compound & space group & theory & E_onset (direct absorption, α = 1/μm) [eV] & computed E_onset − Eg [eV] & E_onset (direct absorption, α = 10/μm) [eV] & 589 nm absorption coefficient due to k-conserving transitions [per μm] & η_max of an ideal 0.5 μm thick solar cell (direct transitions only) [%] \\
\hline
KLaTi2O6 & No. 15 & r²SCAN shifted to the HSE06 gap & 5.89 & 0.09 & 5.98 & 0.00 & 0.0 \\
MnGa2Br8 & No. 12 & r²SCAN+U+rVV10 shifted to the HSE06 gap & 4.26 & 0.28 & 5.06 & 0.00 & 0.0 \\
Sr3LuIrO6 & No. 167 & r²SCAN shifted to the HSE06 gap & 3.90 & 0.14 & 4.22 & 0.00 & 0.1 \\
Mg2Mn3O8 & No. 31 & r²SCAN+U shifted to the HSE06 gap & 3.60 & 0.14 & 3.87 & 0.00 & 0.9 \\